Calculated properties

Os2N in P63/mmc
functional: DFT (r2SCAN)
ΔE_f: 0.75 eV per atom

AlGa4As5 in I-4
functional: DFT (r2SCAN)
ΔE_f: -0.49 eV per atom